Calculated properties

La3AgSnSe7 (lanthanum silver tin selenide) (No. 173), (0001) facet; r²SCAN+rVV10; surface energy: 0.75 J/m2
DyBi (dysprosium bismuthide) (No. 225); r²SCAN+rVV10; volume: 30.7 Å³/atom
MoCrP2 (P63/mmc); r2SCAN meta-GGA; formation energy: -0.63 eV/atom
Sc-Ru-Pd compound Sc2RuPd (No. 123); r2SCAN meta-GGA; formation energy: -0.85 eV/atom
scheelite-type yttrium orthovanadate (No. 88); r2SCAN meta-GGA; shear modulus: 64 GPa; Young's modulus: 169 GPa [expt.: YVO4 (I41/amd): Young's modulus = 133 GPa]
Cd2PbAs4 (cadmium lead arsenide) (No. 62); r2SCAN meta-GGA; shear modulus: 18 GPa; Young's modulus: 48 GPa
Pr-Th-Co compound PrThCo4 (No. 160), elements: metals; r2SCAN meta-GGA; energy of the cheapest swap of two unlike atoms: -0.17 eV
Ce-Co-Ga compound Ce2Co15Ga2 (No. 166); r2SCAN meta-GGA; density: 8.74 g/cm³; energy above competing phases: 94 meV/atom; cohesive energy: 4.52 eV/atom; states at Fermi level: 0.71 per eV per atom
Pb31SbSe32 (No. 160); r²SCAN+rVV10; volume: 28.9 Å³/atom
PrPaO4 (praseodymium protactinium oxide) (No. 141); HSE06 with spin-orbit coupling where it matters, over all directions (remark: without spin-orbit coupling); electron effective mass: 2.16 m_e
Mg15CdZn16S32 (magnesium cadmium zinc sulfide) (No. 119); r²SCANh; theoretical band gap: 3.77 eV
Hf7SiO16 (P1), V on Hf's site; r²SCAN, against HSE06's band edges; defect's donor level, below the conduction-band bottom: 3.87 eV; defect's acceptor level, above the valence-band top: 3.04 eV; defect's deepest level, from the nearer band edge: 3.04 eV